Calculated properties

With GFN1-xTB (tight binding), we obtain for Sn4CSi3 (No. 38) ((001) biaxial strain, ε = -1%) an energy difference ΔE with respect to the unstrained lattice of 1.014 meV per atom and a ⟨σ∥⟩ (tension positive) of -0.673 GPa.
Calculations on Co6Nb7 (No. 166) (uniaxial [11-20] strain of +1%) with PET-OMat-S (machine-learned potential) yield an energy difference ΔE with respect to the unstrained lattice of 0.989 meV per atom and a uniaxial stress (tension positive) of 2.198 GPa.
With r2SCAN meta-GGA, we obtain for In2Al4P3Sb3 (P3m1) (-3% biaxial strain in the (0001) plane) an energy difference ΔE with respect to the unstrained lattice of 21.01 meV per atom and a ⟨σ∥⟩ (tension positive) of -4.299 GPa.
Calculations on V2AgScO7 (No. 5) (uniaxial [100] strain of -1.6%) with r2SCAN meta-GGA yield an energy difference ΔE with respect to the unstrained lattice of 1.050 meV per atom and a uniaxial stress (tension positive) of -1.405 GPa.
With MACE-MPA-0 (machine-learned potential), we obtain for PtCoMnHf (No. 47) ((001) biaxial strain, ε = +1%) an energy difference ΔE with respect to the unstrained lattice of 2.347 meV per atom and a ⟨σ∥⟩ (tension positive) of 2.485 GPa.
With DFT (PBEsol), we obtain for Pd6FeHf (No. 123) ((001) biaxial strain, ε = -0.8%) an energy difference ΔE with respect to the unstrained lattice of 1.483 meV per atom and a ⟨σ∥⟩ (tension positive) of -2.060 GPa.
Calculations on diiron boride (No. 140) ((001) biaxial strain, ε = -2.4%) with DFT (PBEsol) yield an energy difference ΔE with respect to the unstrained lattice of 18.83 meV per atom and a ⟨σ∥⟩ (tension positive) of -14.96 GPa.
With SevenNet-l3i5 (machine-learned potential), we obtain for AgCuGeS3 (No. 8) ((001) biaxial strain, ε = -0.75%) an energy difference ΔE with respect to the unstrained lattice of 0.495 meV per atom and a ⟨σ∥⟩ (tension positive) of -0.513 GPa.
Calculations on hexagonal boron nitride ((0001) biaxial strain, ε = -4.5%) with DFT-LDA yield an energy difference ΔE with respect to the unstrained lattice of 145.5 meV per atom and a ⟨σ∥⟩ (tension positive) of -65.79 GPa.
With PET-MAD-S 1.6 (machine-learned potential), we obtain for SnV2 (No. 139) (ε_biax = +4.5% in the (001) plane, all other strains zero) an energy difference ΔE with respect to the unstrained lattice of 59.77 meV per atom and a ⟨σ∥⟩ (tension positive) of 12.33 GPa.
Calculations on Al2Ga3P2Sb3 (No. 119) ([110]–[001] shear strain: +3%) with DFT (PBEsol) yield an energy difference ΔE with respect to the unstrained lattice of 3.105 meV per atom and a shear stress of 1.319 GPa.
Calculations on a nanosheet of SnCdSeTe (ε_biax = -1% in plane) with r2SCAN meta-GGA yield an energy difference ΔE with respect to the unstrained lattice of 1.692 meV per atom and an average in-plane stress σ2D (+ tensile, − compressive) of -0.484 N/m.
With PET-MAD-S 1.6 (machine-learned potential), we obtain for AlLaS3 (No. 167) (uniaxial ε_[1-100] = +3%, ε⊥ = 0) an energy difference ΔE with respect to the unstrained lattice of 7.079 meV per atom and a uniaxial stress (tension positive) of 3.723 GPa.
With PET-MAD-S 1.6 (machine-learned potential), we obtain for TlHgCsCl6 (No. 149) (uniaxial [11-20] strain of +3%) an energy difference ΔE with respect to the unstrained lattice of 0.937 meV per atom and a uniaxial stress (tension positive) of 0.284 GPa.
With rev-vdW-DF2, we obtain for BiSnSe3 (No. 148) ((0001) biaxial strain, ε = -1.6%) an energy difference ΔE with respect to the unstrained lattice of 3.569 meV per atom and a ⟨σ∥⟩ (tension positive) of -1.213 GPa.
With PET-MAD-S 1.6+D3(BJ) (machine-learned potential), we obtain for C14H4S12 (No. 4) (uniaxial [100] strain of -0.8%) an energy difference ΔE with respect to the unstrained lattice of 0.050 meV per atom and a uniaxial stress (tension positive) of -0.154 GPa.